When corundum-type vanadium trioxide is calculated with optB86b-vdW, the computed bandgap is 0.00 eV. In the lab, V2O3 (phase not stated) shows a band gap of 0.6 eV (approximate, insulating phase below about 150 K).